DFT results

Task: estimate the PBEsol result for Si: silicon with 2 P added and 3 Si removed, structure 08a098.
Answer: E<sub>rel</sub> (start = 0) 0.96 eV